DFT-HSE06 run on AgScLa2 (space group P4mm), (110) facet, 20.1 Å thick finished: D(E) averaged from about 0.2 eV below to about 0.2 eV above EF = 1.015 states/eV per atom
DFT-PBEsol run on In3NiLa3Ge2 (space group P-62m), (10-10) facet, 12.9 Å thick finished: D(E) averaged from about 0.2 eV below to about 0.2 eV above EF = 0.555 states/eV per atom
DFT-r2SCAN run on NbTaHf2O8 (space group Cmm2), (010) facet, 10.2 Å thick (remark: doubtful: a label or description may not fit the structure that was computed) finished: D(E) averaged from about 0.2 eV below to about 0.2 eV above EF = 0.433 states/eV per atom
DFT-HSE06 run on AgAuTiMg (space group F-43m), (110) facet, 11.4 Å thick finished: D(E) averaged from about 0.2 eV below to about 0.2 eV above EF = 0.392 states/eV per atom
DFT (LDA) run on Ir3FeRu (space group C2/m) finished: D(E) averaged from about 0.2 eV below to about 0.2 eV above EF = 1.008 states/eV per atom, near-EF spin polarization = 10.88 %, largest atomic spin magnetic moment = 2.021 Bohr magnetons
DFT-PBEsol run on SnNi2Nb (space group Fm-3m), (110) facet, 10.8 Å thick finished: D(E) averaged from about 0.2 eV below to about 0.2 eV above EF = 0.582 states/eV per atom
PBEsol+SOC run on Pd2Co5 (space group C2/m), (100) facet, 8.4 Å thick finished: D(E) averaged from about 0.2 eV below to about 0.2 eV above EF = 1.219 states/eV per atom, largest atomic spin magnetic moment = 1.920 Bohr magnetons, largest single-atom μ_orb (magnitude) = 0.125 Bohr magnetons
DFT-PBEsol run on In3Ga2Te5 (space group I4/mmm), (110) surface, 6.1 Å film (remark: doubtful: the k-mesh, or the interpolation on it, may be too coarse) finished: D(E) averaged from about 0.2 eV below to about 0.2 eV above EF = 0.357 states/eV per atom
DFT-PBEsol run on Pt8Ge (space group I4/mmm), (100) surface, 12.4 Å film finished: D(E) averaged from about 0.2 eV below to about 0.2 eV above EF = 1.057 states/eV per atom
DFT-r2SCAN run on Au3TiMg2 (space group P4/mmm) finished: D(E) averaged from about 0.2 eV below to about 0.2 eV above EF = 0.464 states/eV per atom, near-EF spin polarization = 15.33 %, largest atomic spin magnetic moment = 0.937 Bohr magnetons
optPBE-vdW run on NiAgCu2In2 (space group P3m1), (11-20) surface, 6.6 Å film (remark: doubtful) finished: D(E) averaged from about 0.2 eV below to about 0.2 eV above EF = 0.454 states/eV per atom
MS0 run on B19 PtTi (space group Pmma), (110) facet, 8.2 Å thick finished: D(E) averaged from about 0.2 eV below to about 0.2 eV above EF = 0.691 states/eV per atom
DFT-r2SCAN run on Y2Pd6B (space group R-3m), (0001) surface, 4.6 Å film finished: D(E) averaged from about 0.2 eV below to about 0.2 eV above EF = 0.323 states/eV per atom
r²SCAN+rVV10 run on Cu2Ti3O (space group P4132), (001) facet, 8.3 Å thick finished: D(E) averaged from about 0.2 eV below to about 0.2 eV above EF = 0.936 states/eV per atom
DFT-PBEsol run on Zr8N3O2 (space group C2/m), (100) facet, 15.6 Å thick finished: D(E) averaged from about 0.2 eV below to about 0.2 eV above EF = 0.737 states/eV per atom
DFT-PBEsol run on WVNb2C3 (space group R3m), (11-20) facet, 7.7 Å thick finished: D(E) averaged from about 0.2 eV below to about 0.2 eV above EF = 0.570 states/eV per atom